When FrClF4 (space group Immm) is calculated with DFT (r2SCAN), the energy separation between the two highest valence bands is 0.12 eV. We ran DFT (r2SCAN) on CsSnSbF6 (space group P3) and found that its Sb–F nearest-neighbor distance is 1.97 Å, its Sn–F nearest-neighbor distance is 2.08 Å and its Cs–F nearest-neighbor distance is 2.99 Å. We ran r²SCAN+U on CoTiF6 (space group R-3) and found that its zz component of the Co electric-field-gradient tensor in its principal axis system is 9.03 ×10²¹ V/m², its asymmetry parameter η of the Co EFG tensor is 0.00, its Co quadrupolar coupling constant CQ (absolute value) is 91.8 MHz, its frequency of the uppermost Co NQR line is 19.7 MHz, its zz component of the Ti electric-field-gradient tensor in its principal axis system is -0.25 ×10²¹ V/m² and its asymmetry parameter η of the Ti EFG tensor is 0.03. When Zr3PdO (space group Cmcm) is calculated with DFT (r2SCAN), the shear modulus of elasticity is 67.7 GPa, the Young's modulus of elasticity is 178 GPa, the Poisson's ratio σ is 0.31, the ρ is 7.73 g/cm³, the bulk modulus (K) is 160 GPa and the elastic anisotropy index Aᵁ is 0.16. We ran DFT (r2SCAN) on Ti2PdGe2 (space group C2/m) and found that its zz component of the Pd electric-field-gradient tensor in its principal axis system is -2.46 ×10²¹ V/m², its asymmetry parameter η of the Pd EFG tensor is 0.32, its Pd quadrupolar coupling constant CQ (absolute value) is 39.3 MHz and its frequency of the uppermost Pd NQR line is 11.6 MHz. When Ba6AuN3 (space group P21/m) is calculated with r²SCAN+rVV10, the average Bader charge of Ba is 1.09 e, the average Bader charge of Au is -1.16 e and the average Bader charge of N is -1.79 e. When RaEuHfZrO6 (space group F-43m) is calculated with r²SCAN shifted to the HSE06 gap, the n∞ is 2.01, the high-frequency dielectric constant is 4.06, the 589 nm refractive index is 2.06, the Abbe's number is 21, the photon energy hν at the 1 per micron onset of direct absorption is 2.84 eV and the computed absorption onset relative to the band gap is 0.03 eV. When CrFeNi2 (space group P4/mmm) is calculated with DFT (r2SCAN), the (ρλ)_max (worst transport axis) is 29.7 ×10⁻¹⁶ Ω m². We ran DFT (r2SCAN) on La6Co2Al (space group Immm) and found that its hyperbolic window width is 0.00 eV and its absorptive part ε2 of the interband dielectric function averaged from 800 to 2500 nm is 50. When ScRuPdZn (space group Pmmm) is calculated with DFT (r2SCAN), the L* is 78, the CIE a* is -1, the b* is 2 and the chroma C* is 2. We ran r²SCAN+U on Ca2NiPtO6 (space group C2/m) and found that its stiffness coefficient c11 is 220 GPa, its stiffness coefficient c12 is 99.3 GPa, its stiffness coefficient c13 is 133 GPa, its stiffness coefficient c22 is 193 GPa, its stiffness coefficient c23 is 91.0 GPa and its stiffness coefficient c33 is 228 GPa. We ran DFT (r2SCAN) on MgNb2Rh3Sb3 (space group Cc) and found that its energy separation between the two highest valence bands is 0.06 eV. When FeRu4Zn2Ge (space group P4/mmm) is calculated with DFT (r2SCAN), the number of electrons in occupied 4s states per Ge atom is 1.3, the band center ε_4s − EF of occupied Ge states is -9.71 eV, the number of electrons in occupied 4p states per Ge atom is 2.9 and the band center ε_4p − EF of occupied Ge states is -4.43 eV. We ran r²SCAN+U on FeAl4O7 (space group Cmcm) (remark: elastically unstable) and found that its stiffness coefficient c11 is 253 GPa, its stiffness coefficient c12 is 113 GPa, its stiffness coefficient c13 is 102 GPa, its stiffness coefficient c22 is 179 GPa, its stiffness coefficient c23 is 75.2 GPa and its stiffness coefficient c33 is 267 GPa. When Ca2YAu6 (space group C2/m) is calculated with DFT (r2SCAN), the zz component of the Ca electric-field-gradient tensor in its principal axis system is 0.50 ×10²¹ V/m², the asymmetry parameter η of the Ca EFG tensor is 0.47, the Ca quadrupolar coupling constant CQ (absolute value) is 0.496 MHz, the frequency of the uppermost Ca NQR line is 0.104 MHz, the zz component of the Y electric-field-gradient tensor in its principal axis system is 3.33 ×10²¹ V/m² and the asymmetry parameter η of the Y EFG tensor is 0.35. We ran DFT (r2SCAN) on SrPd6Ga12 (space group R-3m) and found that its Im ε_inter at ħω = 0.5 eV is 86, its Im ε_inter at ħω = 0.75 eV is 61, its Im ε_inter at ħω = 1 eV is 55, its Im ε_inter at ħω = 1.25 eV is 44, its Im ε_inter at ħω = 1.5 eV is 36 and its Im ε_inter at ħω = 2 eV is 30. When Sr2CuAu6Sn (space group C2/m) is calculated with DFT (r2SCAN), the heat of formation is -0.5 eV atom⁻¹. When ScRh4 (space group I4/m) is calculated with DFT (r2SCAN), the average Bader charge of Sc is 1.59 e and the average Bader charge of Rh is -0.40 e. We ran DFT (r2SCAN) on CrAsTe (space group Pca21) and found that its volume is 22 A^3/atom. When Ca2YRuO6 (space group P21/c) is calculated with DFT (r2SCAN), the number of electrons in occupied 4d states per Y atom is 1.3, the mean energy of the filled yttrium 4d states measured from the valence band edge is -3.10 eV, the number of electrons in occupied 4d states per Ru atom is 5.5, the mean energy of the filled ruthenium 4d states measured from the valence band edge is -4.18 eV, the number of electrons in occupied 2p states per O atom is 5.0 and the mean energy of the filled oxygen 2p states measured from the valence band edge is -2.55 eV. When K3NaU2Se6 (space group C2/m) is calculated with r²SCAN+rVV10, the degree of spin polarization of the current is 100 %. We ran DFT (r2SCAN) on wurtzite LiBr (space group P63mc) and found that its effective hole mass parallel to the ab plane is 3.5 m_0 and its mh* (∥ c) is 1.1 m_0. We ran DFT (r2SCAN) on Pd4PtIn (space group Cmmm) and found that its N(EF) is 0.90 per eV per atom. We ran r²SCAN+U on CaCu2GaF8 (space group C2/m) and found that its volume is 13 A^3/atom. We ran DFT (r2SCAN) on CoAuSe2 (space group R-3m) and found that its bare plasma frequency ωpl is 0.38 eV, its rms Fermi velocity ⟨v_F²⟩^(1/2) is 1.76 ×10⁵ m/s, its electrical resistivity times electron MFP is 641 ×10⁻¹⁶ Ω m², its lowest plasma frequency ωp is 0.36 eV, its ħω_p (max) is 0.43 eV and its ρλ product along the best axis is 527 ×10⁻¹⁶ Ω m². When RhPd2Pt2 (space group R-3m) is calculated with DFT (r2SCAN), the spectral reflectance R(λ) at 450 nm is 71 %, the spectral reflectance R(λ) at 550 nm is 71 %, the spectral reflectance R(λ) at 633 nm is 75 % and the spectral reflectance R(λ) at 650 nm is 76 %. When NiAu2Te2 (space group Ibam) is calculated with DFT (r2SCAN), the net magnetization is 0.0 μB per atom. We ran r²SCAN+U on Sr3Mn2ScO9 (space group P-3m1) and found that its N(EF) is 0.23 per eV per atom. We ran r²SCAN+rVV10 on La12Co5Ni (space group C2/m) and found that its volume is 30 A^3/atom. We ran r²SCAN+rVV10 on RbNaI2 (space group R-3m) and found that its volume is 40 A^3/atom. When Ba8Bi4H2O (space group I4/mmm) is calculated with r²SCAN+rVV10, the stiffness coefficient c11 is 66.8 GPa, the stiffness coefficient c12 is 20.0 GPa, the stiffness coefficient c13 is 16.5 GPa, the stiffness coefficient c33 is 69.5 GPa, the stiffness coefficient c44 is 16.8 GPa and the stiffness coefficient c66 is 26.6 GPa. We ran r²SCAN+U shifted to the HSE06 gap on RbBiMnF6 (space group P312) and found that its n∞ is 1.51, its high-frequency dielectric constant is 2.29, its 589 nm refractive index is 1.53, its long-wavelength birefringence is 0.046, its birefringence (λ = 589 nm) is 0.049 and its Abbe's number is 40.